{"compound": "gas-phase reaction GaH2(hmds) → GaH2 + hmds", "system": "hmds: bis(trimethylsilyl)amido", "method": "a collision-limit estimate on PBE0-D3(BJ)", "remark": "not checked against measurements", "log10 of an upper bound on the high-pressure rate constant in s⁻¹ (200 °C)": -23.6, "log10 of an upper bound on the high-pressure rate constant in s⁻¹ (300 °C)": -16.2, "log10 of an upper bound on the high-pressure rate constant in s⁻¹ (400 °C)": -11.0}
{"compound": "the gas-phase reaction ZnCl(NHiPr) → ZnCl(NH2) + propene", "method": "transition-state theory on r2SCAN-D4//PBE0-D3(BJ)", "remark": "not checked against measurements", "log10 of the high-pressure rate constant in s⁻¹ (200 °C)": -14.8, "log10 of the high-pressure rate constant in s⁻¹ (300 °C)": -9.9, "log10 of the high-pressure rate constant in s⁻¹ (400 °C)": -6.5}